HSE12s predicts that CaSc2Ir3 (space group P4/mmm) has an electronic density of states near the Fermi level (within about 0.2 eV) of 0.381 states/eV per atom.

HSE06 gives Pt5Au (space group P4/mmm) an electronic density of states near the Fermi level (within about 0.2 eV) of 0.972 states/eV per atom.

r²SCAN gives SrAu2Ga (space group R-3m) an electronic density of states near the Fermi level (within about 0.2 eV) of 0.412 states/eV per atom, a ⟨v_F⟩ of 8.456 10⁵ m/s, a VRH shear modulus G of 24.02 GPa, a Young's modulus (Voigt–Reuss–Hill average) of 63.91 GPa, a Poisson's ratio (Voigt–Reuss–Hill average) of 0.331 and a speed of sound (longitudinal, polycrystalline) of 3.135 km s⁻¹.

HSE06 gives MnNi7 (space group Fm-3m) an electronic density of states near the Fermi level (within about 0.2 eV) of 0.359 states/eV per atom, a degree of spin polarisation around E_F of -30.11 % and a largest local spin magnetic moment μ_spin of 3.923 μB.

LDA gives HfNi4Au (space group F-43m) an electronic density of states near the Fermi level (within about 0.2 eV) of 0.609 states/eV per atom.

LDA gives Al4N2PSb (space group Pm) (+1.5% uniaxial strain along [001]) an electronic density of states near the Fermi level (within about 0.2 eV) of 0.124 states/eV per atom, a strain energy per atom of 1.497 meV atom⁻¹ and a σ_uniaxial (tensile > 0) of 1.880 GPa.

GGA-PBEsol predicts that Au4SiP (space group R-3m) has an electronic density of states near the Fermi level (within about 0.2 eV) of 0.389 states/eV per atom, a VRH shear modulus G of 23.19 GPa, a Young's modulus (Voigt–Reuss–Hill average) of 65.70 GPa, a c11 of 163.4 GPa, a c12 of 118.0 GPa and a c13 of 115.0 GPa.

HSE03+SOC predicts that NbRuIrCo (space group Pmmm) (biaxial ε_∥ = +0.8%, (001) plane) has an electronic density of states near the Fermi level (within about 0.2 eV) of 0.524 states/eV per atom, a ⟨v_F⟩ of 5.296 10⁵ m/s, a strain energy per atom of 2.852 meV atom⁻¹ and an avg. in-plane stress (+ = tension) of 4.067 GPa.